When N2 Te1 U2 (space group I4/mmm) (applied [100]–[001] shear of +1.8%) is calculated with BEEF-vdW, the magnetic moment is 0.80 μ_B/atom. When CO₂ phase I (at 1 GPa) is calculated with MS2, the mh* (harmonic average over directions) is 4.468 m_0.